DFT results

PBEsol + Landauer transport run on Mg substituting for Cu at the (211) twin boundary in θ-CuAl2, 1.36 solute atoms per nm² (remark: the same calculation in r2SCAN missed its lab check on pure metals' clean boundaries; may include another fault beside the boundary; a lower, rearranged form isn't counted; may not be converged) finished: specific resistance added to the clean boundary's = 0.023 fΩ m², specific resistance = 0.890 fΩ m², mean electron reflection probability = 46.7 %, Landauer conductance per area = 0.5252 ×10¹⁵ S/m²
r²SCAN + Landauer transport run on Mn-doped Σ3 (110) twist grain boundary of bcc Mo, solute in place of Mo, solute density per area 4.75 nm⁻² (remark: this method missed its lab check on pure metals' clean boundaries; the functionals differ widely on the added resistance; what a magnetic solute adds depends strongly on the functional; may not be converged) finished: specific resistance added to the clean boundary's = 0.213 fΩ m², specific resistance = 0.973 fΩ m², mean electron reflection probability = 53.0 %, Landauer conductance per area = 0.5445 ×10¹⁵ S/m²